Computed values

At the r²SCAN level, EuH (Fm-3m) shows a net magnetic moment μ of 3.92 μ_B/atom.
At the r2SCAN+rVV10 level, C4O2S4 (P21/c) shows a lattice energy UL of 101.3 kJ/mol.
At the the study of a defect in HSE06 (with r2SCAN's lattice and size correction) level, As on Cd's site in CdGa4P4S (R3m) shows an EC − ED (HSE06) of 1.36 eV, an EA − E_VBM of the defect (HSE06) of 1.47 eV and a HSE06 energy separation between the deepest defect level and the nearest band edge of 0.97 eV.
At the r2SCAN+D4 level, rhombohedral Bi2Te3 (R-3m) shows an E_f of -0.27 eV/atom. Experimentally, Bi2Te3 (R-3m) has a formation enthalpy of -78.24 kJ/mol (298 K).